B$_6$C$_3$SeS$_2$, antimony at the sulfur position in a sheet, site fraction 1/6 by GGA-PBE (remark: doubtful) -> vacuum work function 4.1 eV
sodium orthovanadate (space group I$\bar{4}$2m), titanium at the vanadium position, site fraction 1/4 by r2SCAN meta-GGA -> energy of substitution 1.7 eV
CdZnSe$_2$ (space group P3m1) by GGA-PBE -> volume per atom 26 Å^3/atom
scandium aluminate (space group R$\bar{3}$) by GGA-PBE -> formation energy from the elements -3.2 eV/atom